We ran r2SCAN+rVV10 on a C atom (in C9H17N2O3Ti; bonded to H, O and 2 C; one of 2 alike) of the adsorbed product of the step O-Ti(C5H5)(NMe2)2* + O3 → O-Ti(NMe2)2(C5H5O3)* (earlier: TiCp(NMe2)3 binds at O-H and loses NMe2 as HNMe2) on (101)-oriented α-cristobalite SiO2 with a single-silanol surface concentration of 4.9 × 10¹⁴ cm⁻² (adsorbed at a surface density of 0.61 × 10¹⁴ per cm²) (remark: the product may have lower forms) and found that its bonded C–H distance is 1.09 Å, its bonded C–O distance is 1.44 Å, its shortest C–C bond length is 1.53 Å, its maximum bond distance r_max(C–C) is 1.56 Å and its vertical offset Δz from the highest non-H atom of the pre-adsorption surface is 1.7 Å.

We ran r2SCAN on HSE06 geometries on Ca on Hf's site next to F on O's site in monoclinic HfO2 (P21/c) (charge 0, spin 1/2, on the O site with 3 Hf at a mean 2.08 Å, about C1 symmetry, nucleus: Hf with 7 O at 2.02 to 2.34 Å, 2.04 Å from the atom with the most spin) (remark: this charge is never the stable one; the isotropic part lacks core polarization) and found that its Hf-177 isotropic HFCC is -23.3 MHz and its ¹⁷⁷Hf anisotropic hyperfine parameter b (A∥ = a + 2b) is -1.02 MHz.

We ran r2SCAN on HSE06 geometries on a pair made of substitutional Mg on the Si site and substitutional O on the C site in 4H-silicon carbide (4H polytype, charge -1, spin 1/2, on the hexagonal site of C and the quasi-cubic site of Si, about Cs symmetry, nucleus: C with 4 Si at 1.88 to 1.90 Å, 4.45 Å from the atom with the most spin) (remark: in a test radical the isotropic part was over 25% off the all-electron value) and found that its A_iso(¹³C) is 29.3 MHz and its dipolar part of the ¹³C hyperfine interaction, (A∥ − A_iso)/2 is 1.98 MHz.

When SiH3SiH2* dissociation to SiH3* and SiH2* on the mixed Ni/Si termination of NiSi(010) (b < a < c setting) is calculated with rev-vdW-DF2 (remark: further bonds break past the saddle), the silicon–silicon distance in the transition structure (bond being broken) is 3.32 Å, the magnitude of the imaginary frequency at the transition state in the rigid-slab approximation is 113 1/cm, the q_ads(TS), net Bader charge is -0.19 e and the ZPE difference between transition state and initial state is -0.02 eV.

When Ge-site Si at a perfect (undissociated) screw dislocation in Ge (germanium) (Fd-3m, cubic) (Burgers vector 1/2⟨110⟩, line along ⟨110⟩, core structure: glide set, reconstructed with a double period, one defect per 16.1 Å of line) is calculated with r2SCAN, the shortest interatomic distance from Si in the bulk crystal (charge state 0) is 2.42 Å, the q_Löwdin(Si), bulk, defect charge 0 is 0.13 e and the bulk defect relaxation volume (q = 0) is -3.3 Å^3.

When HCOOH* dissociation into HCO* and OH* on O-precovered Ru(10-15) (8.9 O/nm²) (lateral cell area: 1.35 nm²) is calculated with RPBE//rev-vdW-DF2 (remark: not checked against measurements; the layer rearranges into a higher form than its reference, and a lower one may exist; the search may have missed a lower arrangement of the layer), the reaction energy E_rxn, non-interacting separate adsorbates is 0.40 eV.

We ran HSE06 on substitutional Hg on the Ga site in beta-gallium(III) oxide (C2/m, monoclinic) (charge +1, spin 1, on the Ga site with 6 O at a mean 2.00 Å, about Cs symmetry, nucleus: O with 3 Ga at 1.89 to 2.08 Å and 1 Hg at 2.20 Å, 2.2 Å from the atom with the most spin, mean of 2 alike) and found that its ¹⁷O Fermi contact term is -21.6 MHz, its axial component of the ¹⁷O hyperfine tensor, (A∥ − A_iso)/2 is -16.8 MHz, its oxygen-17 quadrupole coupling constant (QCC) is -3.11 MHz, its EFG asymmetry parameter η is 0.71, its net unpaired spin inside the atomic Voronoi polyhedron is 0.192 electrons and its atomic s spin population ρ_s (PAW sphere) is 0.007 electrons.

When a recoiling As atom in AlAs (F-43m) (bonded to 4 Al, 144-atom cell at 0 K, kicked along [1 0.08 0.09], 55° from pointing at a bonded neighbour, on a line that passes 1.5 Å from the Al atom 4.5 Å ahead, one trajectory after a recoil of 14.3 eV) is calculated with RPBE on r2SCAN geometries (remark: not checked against measurements), the stored energy of the relaxed damage is 7.19 eV.